Formula, Symmetry, Theory, Result
LiLaS2, P21/c, r2SCAN, formation energy -2.15 eV/atom
Ti5Fe6Al, Immm, r2SCAN, elastic constant (C11) 353 GPa; elastic constant (C12) 107 GPa; elastic constant (C13) 161 GPa; elastic constant (C22) 409 GPa; elastic constant (C23) 105 GPa; elastic constant (C33) 354 GPa